Simulation summary

Calculations on one Ta atom in Mo(110) (substitutional site, top surface layer) with BEEF-vdW on rescaled rev-vdW-DF2 geometries (remark: the same calculation in rev-vdW-DF2 missed its lab check on pure metals; run without spin, though it may be magnetic) yield a Ta_Mo defect formation energy with chemical potentials from solid Ta and solid Mo of -0.48 eV and a segregation energy relative to the equivalent site 4.4 Å below the surface (negative if this site is favored) of 0.06 eV.
Calculations on L12 Al3Zr (Pm-3m) with r2SCAN + spin-orbit coupling (remark: not checked against measurements) yield a Drude plasma frequency squared, (ħω_p,D)² of 46.3 eV².
Calculations on a C atom (bonded to H and 2 C, and to Ni of the surface; one of 4 alike) of intact adsorbed CpH on clean NiAl(110) (at a coverage of 1.08/nm²) with r2SCAN ΔSCF on r2SCAN+rVV10 geometries (remark: not checked against measurements) yield a core-level C 1s binding-energy shift (relative to C bonded to H and 2 C in gaseous CpH, 1.35 and 1.49 Å from its heavy neighbours, after adding the adsorbate-free surface's work function) of -0.98 eV, an initial-state part of the C 1s shift (relative to C bonded to H and 2 C in gaseous CpH, 1.35 and 1.49 Å from its heavy neighbours, after adding the adsorbate-free surface's work function) of 2.00 eV and a final-state (screening) part of the C 1s shift (relative to C bonded to H and 2 C in gaseous CpH, 1.35 and 1.49 Å from its heavy neighbours, after adding the adsorbate-free surface's work function) of -2.98 eV.
With DFT-HSE06, we obtain for a stack of monoclinic HfO2(001) between TaC(001) electrodes (remark: one small model of the interface) a ΔN_Bader/A of the electrode (positive for electrons gained) of -0.99 per nm².
With r2SCAN+rVV10, we obtain for h-BN-like GaN with 18.8% Hf and 6.25% compensating vacancies on the cation sublattice, constrained to be planar (unstressed, disorder represented by a single Ga36Hf9N48 quasirandom cell) a mean net Bader charge of Ga of 1.69 e, a mean net Bader charge of Hf of 2.37 e and a mean net Bader charge of N of -1.71 e.
Calculations on a C interstitial (C(i)) in zinc blende SiGe (ordered alloy, lowest-energy configuration for each charge state) with DFT-HSE06 (remark: not checked against measurements) yield a lowest principal value of the force dipole tensor at defect charge q = -1, Fermi level at the top of the valence band (positive when it dilates the crystal) of -5.9 eV, a median eigenvalue of Pij for q = -1 and EF = Ev (positive = lattice expansion) of 3.9 eV and a largest principal value of the elastic dipole tensor in charge state -1 with the Fermi level at the VBM (positive for lattice expansion) of 15.4 eV.
Calculations on C on N's site next to P on Si's site in β-Si3N4 (P63/m) (charge 0, C1 symmetry, local vibrational mode: the highest of 2) with RPBE at r2SCAN's lattice (remark: may lie within the host's longitudinal optical band) yield a harmonic vibrational wavenumber of 1161 cm-1.
Calculations on a free-standing (011) film of 8 cation layers cut from polar orthorhombic (Pca21) HfO2 (polar axis c, 1×2 cell, with 3 × (OH⁻ added on the positive face and H⁺ added on the negative face) per 74 Å² cell) with r2SCAN+rVV10 (remark: not checked against measurements; it may have no barrier to the lower form; only metastable) yield an effective coordination number (ECoN) of cation layer 1 from the positive polar face of 5.4, an effective coordination number (ECoN) of cation layer 2 from the positive polar face of 6.5, an effective coordination number (ECoN) of cation layer 3 from the positive polar face of 6.7, an effective coordination number (ECoN) of cation layer 4 from the positive polar face of 6.6, an effective coordination number (ECoN) of cation layer 5 from the positive polar face of 6.7 and an effective coordination number (ECoN) of cation layer 6 from the positive polar face of 6.6.
Calculations on CH3 adsorbed on Si-terminated tetragonal WSi2(112) with RPBE//rev-vdW-DF2 (remark: the same calculation in rev-vdW-DF2 missed its lab check on binding energies) yield a harmonic Gibbs free energy of adsorption at 10 Pa and 200 °C of -1.30 eV, a harmonic Gibbs free energy of adsorption at 10 Pa and 300 °C of -1.06 eV and a harmonic Gibbs free energy of adsorption at 10 Pa and 400 °C of -0.83 eV.
Calculations on the reaction [C6H13S]* + HfCp(NMe2)3 → NMe2* + [C6H13S]Hf(C5H5)(NMe2)2 (HfCp(NMe2)3 = (cyclopentadienyl)tris(dimethylamido)hafnium) at a full inhibitor layer of hexanethiol (bound by HexSH → C6H13S* + ½ H2; 6.1 per nm²) on bare W(110) (1.48 nm² cell, gas at 10 Pa) with transition-state theory on optB88-vdW//r2SCAN+rVV10 (remark: not checked against measurements; from a constrained structure, not a true saddle; the final products' energy is unknown; with estimated vibrations) yield a common logarithm of the net per-site reaction rate in s⁻¹ at 150 °C, competition from other reactions ignored of -174.2, a common logarithm of the net per-site reaction rate in s⁻¹ at 250 °C, competition from other reactions ignored of -142.3 and a common logarithm of the net per-site reaction rate in s⁻¹ at 350 °C, competition from other reactions ignored of -120.6.
Calculations on o-Hf0.5Zr0.5O2 (Pca2₁, polar) with 3.12% of O sites vacant and uncompensated (no applied stress, one quasirandom Hf16Zr16O62 supercell, lowest-energy route found for polarity inversion of 32 f.u., path unconstrained) with HSE06 on r2SCAN+rVV10 geometries yield a calculated bandgap energy (at the transition state) of 2.6 eV.
Calculations on the reaction O-AlMe2* + O3 → O-AlMe(OOOMe)* (oxidant's insertion; following O-H* + AlMe3 → O-AlMe2* + CH4; the grafted Al is bonded to one O and one OH of the surface) on hydroxylated α-Al2O3(0001) with 15.3 bridging OH/nm² (slab model with a 1.37 nm² lateral cell) with rev-vdW-DF2//r2SCAN+rVV10 (remark: not checked against measurements) yield an energy of reaction, from isolated reactants to product of -3.25 eV and a ΔE_rxn from the separated reactants to the product, at the most favourable site found of -3.54 eV.
Calculations on O-vacancy defect in low-density a-InGaZnO4 (5.53 g cm⁻³) (168-atom supercell, sample 4, EF at the CBM, referenced to ½O2) with DFT-r2SCAN (remark: a learned potential made the glass; not checked against measurements; corrected for the glass's own relaxation) yield an E_form (q = +2, most stable site) of 2.36 eV.
With DFT-HSE06, we obtain for self-trapped holes (a peroxide at charge +2) in amorphous In-Ga-Zn oxide (In:Ga:Zn = 3:1:1) (on atoms within a few Å of an O site at the top of the valence band, originally bonded to Zn at 1.87 Å, Ga at 1.92 Å, In at 2.03 Å) (remark: a learned potential made the glass; not checked against measurements, and a related check on crystals missed; a single hole may be bound too weakly; one site in one model) an effective U parameter (correlation energy) of -0.23 eV.
Calculations on the aqueous cleavage of the Si-N bond of SiH(NH2)2-NHSiH3 (a cluster model of hydrogen-rich nitride or polysilazane) by F⁻ (3 further explicit waters, etchant at 1 mol/L, associative path) with LC-ωPBE-D3(BJ)/SMD//B3LYP-D4 (remark: this method missed its lab check; the change with temperature is unreliable; ωB97M-V's Si-N barriers are far below those from measured etch rates) yield a log10 of the Eyring rate constant per bond (s⁻¹) at 80 °C and 1 M etchant of -0.3.
Calculations on interstitial H (charge 0; spin moment 1 μB; 0.1 Å into the Si from the interface; nearest its centre are H at 0.0 Å, Si at 1.5 Å and Si at 2.3 Å) in a stack of SiO2/Si(001) stack (structure 2) with PBEsol on HSE06 geometries (remark: atoms' shifts narrowly missed their lab check; one small model of the interface) yield a defect-induced initial-state Si 2p core-level shift for one atom 3.1 Å from the defect center of -0.01 eV, a defect-induced initial-state Si 2p core-level shift for one atom 3.2 Å from the defect center of 0.01 eV, a defect-induced initial-state O 1s core-level shift for one atom 3.2 Å from the defect center of 0.05 eV, a defect-induced initial-state Si 2p binding-energy shift for one atom 3.5 Å from the defect center (lower-valued of 2 site types at that distance) of -0.18 eV, a defect-induced initial-state Si 2p binding-energy shift for one atom 3.5 Å from the defect center (higher-valued of 2 site types at that distance) of 0.05 eV and a defect-induced initial-state O 1s core-level shift for one atom 3.5 Å from the defect center of 0.08 eV.
Calculations on a pair of neutral Ru atoms in vacuum (pair energy minus the sum of the isolated-atom energies, lowest state found) with scalar-relativistic PBE0 (remark: not checked against measurements) yield a pair potential V(r) at r = 0.3 Å of 11336.3 eV, a pair potential V(r) at r = 0.35 Å of 7790.4 eV, a pair potential V(r) at r = 0.4 Å of 5387.6 eV, a pair potential V(r) at r = 0.45 Å of 3804.0 eV, a pair potential V(r) at r = 0.5 Å of 2778.4 eV and a pair potential V(r) at r = 0.6 Å of 1581.5 eV.
With r2SCAN+rVV10, we obtain for the reaction Si-O + HCl → Si-Cl + H-O of one molecule with one Si-O bond in organosilicate glass (SiCOH) with CH2 as a quarter of its bridges (modelled as Si32C16O48H32) (at one 1.63 Å bond picked for a low transition state, with the attacked Si bonded to 2 O and 2 C, and the leaving O to 2 Si at an angle of 134° to the bond, with the molecule beside it, before it reacts) (remark: the glass is a bond-switching model) a r(Si_attacked–O_leaving) of 1.63 Å, a Si–Cl distance (attacked atom to the molecule's Cl) of 5.24 Å, a r(Cl_mol···H_transferred) of 1.30 Å and a distance between the leaving-group oxygen and the transferring hydrogen of 4.05 Å.
Calculations on gaseous CdS (name: cadmium monosulfide) with ωB97M-V without VV10//ωB97X-D3(BJ) (remark: not checked against measurements) yield an electronic contribution to the mean static polarizability of 10.4 Å³.
Calculations on the reaction OH* + Hacac → acac* + H2O (Hacac = acetylacetone (enol)) on native copper oxide modeled as Cu2O(100) with 5.6 bridging OH nm⁻² (1.43 nm² of surface per supercell) with optB88-vdW//r2SCAN+rVV10 (remark: not checked against measurements) yield an energy change of reaction from isolated reactants to adsorbed products of -0.38 eV, a net reaction energy with reactants and products at infinite separation of -0.25 eV and a byproduct desorption energy, E_des of 0.13 eV.
With HSE06 ΔSCF on r2SCAN geometries, we obtain for an O atom (neighbours Zn at 1.97 Å (which has 4 O), Zn at 2.05 Å (6 O), In at 2.08 Å (6 O), In at 2.09 Å (5 O)) in a-InGaZnO (In:Ga:Zn = 2:3:1) (undefected host, quenched structure no. 1) (remark: not checked against measurements; a learned potential made the glass) a ΔBE(O 1s) relative to the O mean in the defect-free film of -0.56 eV.
With r2SCAN molecular dynamics, we obtain for the recoil ejection of SiF from the surface of Si(111) with singly terminated top-layer atoms (7.8 per nm² carrying F instead of Cl, any others keeping Cl) (COM kick to SiF along the outward normal, E_recoil = 7.584 eV, 3 Si-Si bonds to slab, group's Si at depth 1.61 Å from topmost atom, A_cell = 1.15 nm², T = 0 K, one run) a max. SiF restoring force of 4.63 eV/Å, an upward displacement of the SiF at maximum restoring force of 1.11 Å, a polar angle of the SiF flight direction upon escape from the surface of 1 °, a parallel kinetic energy E∥ of SiF on clearing the surface of 0.00 eV, a kinetic part of the SiF rovibrational energy at escape of 0.03 eV and a slab kinetic energy as SiF clears the surface of 0.70 eV.
Calculations on Y3Ag3Ga8 (#71) (r2SCAN-relaxed structure, a < b < c) with LAK yield a ρλ along the a axis at constant λ of 27.5 ×10⁻¹⁶ Ω m², a ρλ along the b axis at constant λ of 50.5 ×10⁻¹⁶ Ω m², a ρ₀λ product along c (constant mean free path approximation) of 29.1 ×10⁻¹⁶ Ω m² and a ρ×λ figure of merit (constant mean free path, from the isotropic average of the conductivity tensor) of 33.1 ×10⁻¹⁶ Ω m².
With B2GP-PLYP-D3(BJ)//ωB97X-D3(BJ), we obtain for the gas-phase dissociative ionization e⁻ + OsMe3 → OsMe2⁺ + CH3 + 2 e⁻ (remark: not checked against measurements) a 0 K thermochemical threshold energy of 10.13 eV.
With RPBE//r2SCAN+rVV10, we obtain for the ligand transfer O* + NbF5 → O-NbF4* + F*, which hands F to a top Mo atom (originally bonded to 6 O) on clean α-MoO3(010) (periodic surface cell, 1.29 nm² in area) (remark: not checked against measurements; a higher saddle may lie on the way; a lower path may exist; the slab may be too thin) an E(TS) − E(adsorbed state) of 1.45 eV, an ETS relative to the separated reactants of 1.71 eV, a barrier height for the reverse reaction of 0.42 eV and an overall barrier (largest rise from any state to a later one) of 1.71 eV.
With ωB97M-V//r2SCAN+rVV10, we obtain for CHF3* on rutile TiO2(110) fluorinated with 5.2 on-top and 5.2 bridging F per nm² (molecularly adsorbed at 0.87 per nm²) (remark: not checked against measurements; depends on the slab's thickness; the surface is metastable, as it has a lower form) an electronic adsorption energy ΔE_ads, exothermic negative of -0.25 eV.
With HSE06 on r2SCAN+rVV10 geometries, we obtain for antipolar orthorhombic (Pbca) ZrO2 doped with 6.25 cat.% Ge (εxx = εyy = +1% referred to the polar phase's (111) plane, this phase's own lowest-energy orientation, one SQS realization, Zr30Ge2O64) (remark: not checked against measurements) a calculated bandgap energy (counting any defect levels) of 4.8 eV.
With DFT-HSE06, we obtain for H on O's site in a stack of amorphous SiO2 between Mo(110) electrodes with 1.8 more O per nm² (9.2 Å from the electrode's outer plane at interface 1, in the amorphous SiO2, at a site bonded to 2 Si, 8.9×10¹³ per cm²) (remark: one site in one model; includes a wider rearrangement of the stack; not checked against measurements) a ΔEf at the gate-electrode Fermi level, H2 and O2 molecules as references of 6.42 eV.
Calculations on the gas-phase reaction Ge(OMe)2 → Ge(OMe) + OMe with r2SCAN-D4//PBE0-D3(BJ) (remark: not checked against measurements) yield a bond strength as the dissociation enthalpy at T = 298 K of 367.2 kJ mol⁻¹.
With ωB97M-V//ωB97X-D3(BJ), we obtain for the BHI + I⁻ channel of DEA to gaseous BHI2 (remark: not checked against measurements) a 0 K thermochemical threshold energy of 0.59 eV.
With DD-RSH-CAM, we obtain for interstitial Mg in zinc-blende AlAs (F-43m) (remark: a further charge may be stable; a lower state may be missing; this method missed its lab check) a most positive thermodynamically stable charge state of 2 e.
With r2SCAN+rVV10, we obtain for MoCl5 adsorbed on bare RuAl(110) (coverage 1.00 per nm², reacted: split into MoCl4 (on Al and Ru) and Cl (on Al and Ru), 1 Mo-Cl bond opened) (remark: this method missed its lab check; other products may be lower) an E_ads for reactive adsorption from the gas phase (negative if exothermic) of -5.88 eV.